[SevenNet-0 (machine-learned potential)] InAlPSb (P3m1): energy of formation = -0.23 eV per atom
[PBEsol+DMFT] trigonal CrMnO6Ti (P312) (remark: not the ground state): largest lasting moment of a d shell in the paramagnet = 2.858 μB, largest instantaneous moment of a d shell = 3.075 μB
[r²SCAN] orthorhombic InLaNi4 (Cmmm): volume = 15.8 Å³ per atom
[BEEF-vdW] rhombohedral MnO8V3Zn2 (R-3m), -1.5% isotropic strain within the (0001) plane: net moment = 0.71 μB per atom
[GGA-PBEsol] NaCdBr3 (R-3): static permittivity = 8.1
[GGA-PBEsol] tetragonal Fe6Ga2N (P4/mmm), +2.4% isotropic strain within the (001) plane: density of states within about 0.2 eV of the Fermi level = 0.821 states/eV per atom, spin polarisation near the Fermi level = -39.18 %, largest spin moment on one atom = 2.173 μB, energy relative to the unstrained cell = 8.111 meV/atom, mean in-plane stress, positive in tension = 4.403 GPa
[r²SCAN] orthorhombic HfMoO8TiZr (P222), uniaxial strain ∥ [010]: +1.6%, transverse dimensions constant: computed band gap = 0.66 eV
[r²SCAN] rhombohedral Ag2AlSc4Tl (R-3m): density of states within about 0.2 eV of the Fermi level = 0.653 states/eV per atom
[r²SCAN] tetragonal IrO4Pb2 (P4/mmm) (remark: doubtful: a missing or small moment may come from starting with too little spin, or none): energy of formation = -0.81 eV per atom
[PBE0] C54H58Sn2 (P-1): computed band gap = 1.61 eV
[optB88-vdW] tetragonal CoCuPt4Ru2 (P4/mmm): net moment = 0.50 μB per atom
[r²SCAN] monoclinic LuSe4Ta (P2/c): volume = 24.5 Å³ per atom
[PBEsol+SOC] LiUO3 (R-3c): net moment = 0.15 μB per atom
[BEEF-vdW] tetragonal Fe5Ta4V (P4/mmm) (remark: doubtful): net moment = 0.46 μB per atom
[SCAN+rVV10] trigonal As2Te (P-3m1): volume = 24.2 Å³ per atom
[GGA-PBEsol] orthorhombic CoCu3Ni (Imm2): net moment = 0.37 μB per atom
[HSE] α-boron, +2.4% isotropic strain within the (11-20) plane: computed band gap = 1.93 eV [expt.: unstrained B (phase not stated): band gap 1.55 eV (298 K)]
[GGA-PBEsol] NbMo5 (P-3m1): bulk modulus = 265 GPa
[r²SCAN] tetragonal Co3Fe2IrTi6 (I4mm), (110) in-plane biaxial strain of -4.5%, no out-of-plane cell relaxation: density of states within about 0.4 eV of the Fermi level = 0.562 states/eV per atom, spin polarisation near the Fermi level = 58.36 %, largest spin moment on one atom = 1.343 μB
[r²SCAN] tetragonal MnAl (manganese aluminum) (P4/mmm), under uniaxial strain of -1.5% in the [110] direction: density of states within about 0.2 eV of the Fermi level = 0.503 states/eV per atom, mean Fermi velocity = 5.429 10⁵ m/s, spin polarisation near the Fermi level = -43.94 %, largest spin moment on one atom = 2.723 μB, energy relative to the unstrained cell = 1.800 meV/atom, uniaxial stress, positive in tension = -2.645 GPa [expt.: unstrained MnAl (τ, P4/mmm): ordered moment 1.94 μB (for Mn)]
[rVV10] monoclinic S5TaTeZr2 (Cm), +0.5% isotropic strain within the (001) plane: density of states within about 0.2 eV of the Fermi level = 0.465 states/eV per atom, energy relative to the unstrained cell = 0.478 meV/atom, mean in-plane stress, positive in tension = 0.621 GPa
[PET-OMat-S (machine-learned potential)] tetragonal Al2FeRh3 (P4/mmm): volume = 13.5 Å³ per atom
[r²SCAN] trigonal Ge2Pt2Zn (P-3m1), pressure: 8 GPa: density of states within about 0.2 eV of the Fermi level = 0.369 states/eV per atom, elastic constant C11 = 134.4 GPa, elastic constant C12 = 246.8 GPa, elastic constant C13 = 157.7 GPa, elastic constant C33 = 238.1 GPa, elastic constant C44 = 36.52 GPa
[PBEsol+DMFT] tetragonal FeNi3PdRe3 (P4mm): largest lasting moment of a d shell in the paramagnet = 2.607 μB, largest instantaneous moment of a d shell = 2.828 μB